r²SCAN ΔSCF on r²SCAN+rVV10 geometries predicts that a Cl atom (bonded to Ti, and to 2 Hf of the surface) of intact adsorbed TiCl4 on F-terminated amorphous HfO$_{2}$ (6.7 F nm⁻²) (coverage 0.84 per nm²) (remark: its lab check passed, but had no case like this; one small patch, and a learned potential made the glass; the surface is metastable, as it has a lower form; a bond of the surface opens) has a Cl 2p3/2 core-level binding energy (CLBE, from the surface's pre-adsorption vacuum level, aligned to one measured peak) of 204.66 eV.
PBEsol ΔSCF on r²SCAN+rVV10 geometries predicts that a Cl atom (bonded to Si; accepting an H bond from O) of intact adsorbed SiH2Cl2 on hydroxylated (0001) surface of wurtzite ZnO with 5.6 bridging OH groups per nm² (coverage 0.92 per nm²) (remark: its lab check passed, but had no case like this; the slab has an unscreened polarization field; the slab's own field lowers the top's lines by roughly 0.2 eV against the substrate's; at best metastable, as a reacted form is lower; a bond of the surface opens) has a Cl 2p3/2 core-level binding energy (CLBE, from the surface's pre-adsorption vacuum level, aligned to one measured peak) of 201.56 eV.
r²SCAN ΔSCF on r²SCAN+rVV10 geometries predicts that a Cl atom (bonded to W, and to 2 Rh of the surface; Cl-W 2.59 Å, Cl-surface Rh 2.49 to 2.52 Å) of intact adsorbed WOCl4 on bare Rh(111) slab (coverage 1.01 per nm²) (remark: its lab check passed, but had no case like this; partly dissociated, with a bond stretched by over 18%; at best metastable, as a reacted form is lower) has a Cl 2p3/2 BE (vs. E$_{F}$, one-point calibration to experiment) of 198.74 eV.
r²SCAN ΔSCF on r²SCAN+rVV10 geometries gives a Cl atom (bonded to Ta; Cl-Ta 2.32 Å) of intact adsorbed TaCl5 on clean m-ZrO$_{2}$(-111) (coverage 0.75 per nm²) (remark: its lab check passed, but had no case like this) a Cl 2p3/2 core-level binding energy (CLBE, from the surface's pre-adsorption vacuum level, aligned to one measured peak) of 203.62 eV.
r²SCAN ΔSCF on r²SCAN+rVV10 geometries gives a Cl atom (in Cl5Si2; bonded to Si; Cl-Si 2.08 Å) of reacted Si2Cl6 (split into Cl5Si2 (on Ge) and Cl (on Ge)) on bare Ge(100), with buckled dimers (p(2×2)) (coverage 0.78 per nm²) (remark: its lab check passed, but had no case like this; other products may be lower) a Cl 2p3/2 core-level binding energy (CLBE, from the surface's pre-adsorption vacuum level, aligned to one measured peak) of 204.91 eV.
r²SCAN ΔSCF on r²SCAN+rVV10 geometries predicts that a Cl atom (bonded to Ta, and to Si of the surface; Cl-Ta 2.45 Å, Cl-surface Si 2.24 Å; one of 2 alike) of intact adsorbed TaCl5 on bare (0001)-oriented β-Si$_{3}$N$_{4}$ surface (coverage 0.67 per nm²) (remark: its lab check passed, but had no case like this; the surface is metastable, as it has a lower form; partly dissociated, with a bond stretched by over 18%) has a Cl 2p3/2 core-level binding energy (CLBE, from the surface's pre-adsorption vacuum level, aligned to one measured peak) of 206.02 eV.
PBEsol ΔSCF on r²SCAN+rVV10 geometries predicts that a Cl atom (bonded to Zr; one of 4 alike) of intact adsorbed ZrCl4 on AlN(10-10), with one OH on each top Al and one H on each top N (coverage 1.08 per nm²) (remark: its lab check passed, but had no case like this; the surface is metastable, as it has a lower form) has a Cl 2p3/2 core-level binding energy (CLBE, from the surface's pre-adsorption vacuum level, aligned to one measured peak) of 203.19 eV.